[hybrid DFT (HSE06)] monoclinic ZrO2 (P21/c), Mg on Zr's site next to N on O's site, in its lowest form at each charge (remark: the supercell may bias an open shell's anisotropy; not checked against measurements): ΔE_f (q = +2, E_F = E_VBM) at a hydrostatic volume change ΔV/V_0 = -1.5% = 84 meV, ΔE_f (q = +2, E_F = E_VBM) at a hydrostatic volume change ΔV/V_0 = +1.5% = -112 meV, change in defect formation energy at -2% biaxial strain in the (001) plane for charge state +2, with the Fermi level at the VBM = 41 meV, change in defect formation energy at +2% biaxial strain in the (001) plane for charge state +2, with the Fermi level at the VBM = -255 meV, ΔE_f (q = +2, E_F = E_VBM) at -1% strain under uniaxial stress along [100] = 14 meV, ΔE_f (q = +2, E_F = E_VBM) at +1% strain under uniaxial stress along [100] = -31 meV
[HSE06 ΔSCF on r²SCAN geometries] monoclinic HfO2 (P21/c), Al on Hf's site next to Y on Hf's site, charge -2, atom: Y with 7 O at 2.16 to 2.42 Å, part of the defect (remark: such values missed their lab check, which had only other elements): Y 3d BE shift referenced to the yttrium-on-hafnium defect with charge -1 = 0.07 eV
[r²SCAN+rVV10] (100) surface of HfF₄, ligand transfer F* + SnCl4 → Cl* + SnFCl3, which hands Cl to a top Hf atom (originally bonded to 6 F), lateral cell area of 1.52 nm²: zero-point energy correction to the activation barrier, relative to the adsorbed state = 0.00 eV, ZPE correction to E_TS (referenced to separated reactants) = 0.03 eV, ZPE correction to the adsorption energy before reaction = 0.03 eV, ZPVE correction to ΔE_rxn (separated products relative to separated reactants) = 0.00 eV
[r²SCAN ΔSCF on r²SCAN+rVV10 geometries] Si₀.₅Ge₀.₅(100)-(2×1):H with one H per dimer atom, B atom (in BCl2; bonded to 2 Cl, and to Si of the surface) of the adsorbed product of the step Si-H* + BCl3 → Si-BCl2* + HCl, coverage = 0.82/nm2 (remark: not checked against measurements; one random arrangement of the alloy; the product may have lower forms): initial-state contribution to the B 1s core-level shift relative to B bonded to 3 Cl in gas-phase BCl₃ = -1.42 eV